compound & space group & case & method & remark & energy of the overall reaction per atom removed [eV] \\
\hline
CoCl2(10-14) slab with one more CoCl2 unit & - & reaction Co* + 2 Cl* + CH3OH(g) → CoCl(OCH3)(g) + HCl(g) at the added Co atom (originally bonded to 4 Cl), 1.49 nm² surface cell & HSE06-D3(BJ)//r²SCAN+rVV10 & r2SCAN+rVV10 missed its lab check on which materials etch & 2.19 \\
GaF3 bulk & R-3c & etch reaction GaF3(s) + DME(g) → GaF3(DME)(g) (DME = 1,2-dimethoxyethane) & rev-vdW-DF2//r²SCAN+rVV10 & only r2SCAN+rVV10 has a lab check's verdict & 0.93 \\
PbF2 bulk & Fm-3m & etch reaction PbF2(s) + 2 NH3(g) → PbF2(NH3)2(g) & rev-vdW-DF2//r²SCAN+rVV10 & only r2SCAN+rVV10 has a lab check's verdict & 0.83 \\
fluorinated monoclinic ZrO2(-111), with 18.0 F per nm² & - & reaction Zr* + 4 F* + 2 Hdmae(g) → Zr vacancy + ZrF2(dmae)2(g) + 2 HF(g) (dmae = 2-dimethylaminoethoxide) at a top Zr atom (originally bonded to 6 F; already out on the surface, 6.4 Å from its lattice site), in a rebuilt form of the surface, 1.33 nm² cell & HSE06-D3(BJ)//r²SCAN+rVV10 & r2SCAN+rVV10 missed its lab check on which materials etch; the surface has many rebuilt forms, and lower ones may exist; the surface is metastable, as it has a lower form & 2.25 \\
LaF3 (0001) & - & reaction La* + 3 F* + 3 iPrOH(g) → La vacancy + La(OiPr)3(g) + 3 HF(g) at a top La atom (originally bonded to 9 F), 1.33 nm² surface cell & rev-vdW-DF2//r²SCAN+rVV10 & r2SCAN+rVV10 missed its lab check on which materials etch & 7.15 \\
ZnF2 (101) & - & reaction Zn* + 2 F* + 2 Hacac(g) → Zn vacancy + Zn(acac)2(g) + 2 HF(g) at a top Zn atom (originally bonded to 5 F), 1.32 nm² surface cell & rev-vdW-DF2//r²SCAN+rVV10 & r2SCAN+rVV10 missed its lab check on which materials etch & 2.20 \\
HfF4 (100) & - & reaction Hf* + 4 F* + 2 NH3(g) → Hf vacancy + HfF2(NH2)2(g) + 2 HF(g) at a top Hf atom (originally bonded to 6 F), 1.52 nm² surface cell & r²SCAN+rVV10 & this method missed its lab check on which materials etch & 6.06 \\
bulk MgCl2 & R-3m & etch reaction MgCl2(s) + 2 CH3SH(g) → Mg(SCH3)2(g) + 2 HCl(g) & rev-vdW-DF2//r²SCAN+rVV10 & only r2SCAN+rVV10 has a lab check's verdict & 4.12 \\
bulk SnF4 & I4/mmm & etch reaction SnF4(s) + 2 H2O(g) → SnF2(OH)2(g) + 2 HF(g) & rev-vdW-DF2//r²SCAN+rVV10 & only r2SCAN+rVV10 has a lab check's verdict & 1.88 \\
CuCl (110) & - & reaction Cu* + Cl* + Htfac(g) → Cu vacancy + Cu(tfac)(g) + HCl(g) (tfac = trifluoroacetylacetonate) at a top Cu atom (originally bonded to 3 Cl), 1.60 nm² surface cell & HSE06-D3(BJ)//r²SCAN+rVV10 & r2SCAN+rVV10 missed its lab check on which materials etch; the whole slab distorted, so it may not be the real surface & 3.17 \\
HfF4 (100) & - & reaction Hf* + 4 F* + H2O(g) → Hf vacancy + HfF3(OH)(g) + HF(g) at a top Hf atom (originally bonded to 6 F), 1.52 nm² surface cell & HSE06-D3(BJ)//r²SCAN+rVV10 & r2SCAN+rVV10 missed its lab check on which materials etch & 3.68 \\
bare MgO(100) & - & reaction Mg* + 2 HCl(g) + 2 PEt3(g) → Mg vacancy holding 2 H + MgCl2(PEt3)2(g) at a top Mg atom (originally bonded to 5 O), 1.41 nm² cell & HSE06-D3(BJ)//r²SCAN+rVV10 & not checked against measurements & -1.22 \\
CaF2 (111) & - & reaction Ca* + 2 F* + SiH4(g) → Ca vacancy + CaHF(g) + SiH3F(g) at a top Ca atom (originally bonded to 7 F), 1.52 nm² surface cell & RPBE//r²SCAN+rVV10 & r2SCAN+rVV10 missed its lab check on which materials etch & 5.93 \\
ScF3(100) at its sixfold site & - & reaction Sc* + 3 F* + PMe3(g) → Sc vacancy + ScF3(PMe3)(g) at a top Sc atom (originally bonded to 6 F), 1.62 nm² cell & HSE06-D3(BJ)//r²SCAN+rVV10 & not checked against measurements; includes a rearrangement of the surface; the vacancy's form may be peculiar to r2SCAN+rVV10 & 3.68 \\
bare (0001) surface of hexagonal La2O3 & - & reaction La* + 3 Htfac(g) → La vacancy holding 3 H + La(tfac)3(g) (tfac = trifluoroacetylacetonate) at a top La atom (originally bonded to 6 O), 1.20 nm² surface cell & HSE06-D3(BJ)//r²SCAN+rVV10 & r2SCAN+rVV10 missed its lab check on which materials etch & -1.96 \\
bulk MnCl2 & R-3m & etch reaction MnCl2(s) + dmpe(g) → MnCl2(dmpe)(g) (dmpe = 1,2-bis(dimethylphosphino)ethane) & ωB97M-V//r²SCAN+rVV10 & only r2SCAN+rVV10 has a lab check's verdict & 0.64 \\
α-AlF3(01-12) at its sixfold-coordinated site & - & reaction Al* + 3 F* + Hdmae(g) → Al vacancy + AlF2(dmae)(g) + HF(g) (dmae = 2-dimethylaminoethoxide) at a top Al atom (originally bonded to 6 F), 1.92 nm² surface cell & r²SCAN+rVV10 & this method missed its lab check on which materials etch & 4.85 \\
amorphous HfOF2 & - & reaction Hf* + 4 F* + 2 HCOOH(g) → Hf vacancy + HfF2(HCOO)2(g) + 2 HF(g) at a top Hf atom (originally bonded to 6 F), 1.39 nm² cell & r²SCAN+rVV10 & this method missed its lab check on which materials etch; one site of one small amorphous model & 3.24 \\
NiF2 (110) & - & reaction Ni* + 2 F* + HNMe2(g) → Ni vacancy + NiF(NMe2)(g) + HF(g) at a top Ni atom (originally bonded to 5 F), 1.20 nm² surface cell & RPBE//r²SCAN+rVV10 & r2SCAN+rVV10 missed its lab check on which materials etch & 2.79 \\
amorphous ZrF4 & - & reaction Zr* + 4 F* + 3 C2H6(g) → Zr vacancy + ZrF(C2H5)3(g) + 3 HF(g) at a top Zr atom (originally bonded to 6 F), 1.39 nm² cell & rev-vdW-DF2//r²SCAN+rVV10 & r2SCAN+rVV10 missed its lab check on which materials etch; one site of one small amorphous model & 9.85 \\
fluorine-passivated β-Ga2O3(010) with 11.6 fluorine atoms per nm² & - & reaction Ga* + 3 F* + NH3(g) → Ga vacancy + GaF2(NH2)(g) + HF(g) at a top Ga atom (originally bonded to 3 F and 2 O), 1.37 nm² surface cell & HSE06-D3(BJ)//r²SCAN+rVV10 & r2SCAN+rVV10 missed its lab check on which materials etch; the surface is metastable, as it has a lower form & 4.55 \\
NiCl2(10-14) slab with one more NiCl2 unit & - & reaction Ni* + 2 Cl* + 2 HBr(g) → NiBr2(g) + 2 HCl(g) at the added Ni atom (originally bonded to 4 Cl), 1.44 nm² surface cell & rev-vdW-DF2//r²SCAN+rVV10 & r2SCAN+rVV10 missed its lab check on which materials etch; its electronic state is in doubt & 0.73 \\
CuO(111) at zero adsorbate coverage & - & reaction Cu* + 2 H(Me2amd)(g) → Cu vacancy holding 2 H + Cu(Me2amd)2(g) (Me2amd = N,N'-dimethylacetamidinate) at a top Cu atom (originally bonded to 3 O), 1.39 nm² surface cell & HSE06-D3(BJ)//r²SCAN+rVV10 & r2SCAN+rVV10 missed its lab check on which materials etch; another spin state is close in energy; r2SCAN+rVV10 distorts this crystal's cell & 0.24 \\
α-phase PdCl2(110) & - & reaction Pd* + 2 Cl* + C2H6(g) → Pd vacancy + PdCl(C2H5)(g) + HCl(g) at a top Pd atom (originally bonded to 4 Cl), 1.55 nm² surface cell & rev-vdW-DF2//r²SCAN+rVV10 & r2SCAN+rVV10 missed its lab check on which materials etch & 4.51 \\
CuBr bulk & F-43m & etch reaction CuBr(s) + pyridine(g) → CuBr(py)(g) (py = pyridine) & r²SCAN+rVV10 & - & 0.40 \\
α-Al2O3(0001) slab with a fluorinated surface holding 10.2 F per nm² & - & reaction Al* + 3 F* + Si(CH3)3(OCH3)(g) → Al vacancy + AlF2(OCH3)(g) + SiF(CH3)3(g) at a top Al atom (originally bonded to 3 F and 3 O), on a reconstructed surface, cell area 1.37 nm² & r²SCAN+rVV10 & this method missed its lab check on which materials etch; the surface has many rebuilt forms, and lower ones may exist & 4.74 \\